Benchmark for Li4SiS4 (Pnma)

Density. Experiment gives 1.864 g/cm³ (orthorhombic, calculated from X-ray cell). Calculations give 1.9 g/cm³ with r²SCAN+rVV10 and 1.86 g/cm³ with DFT-r2SCAN.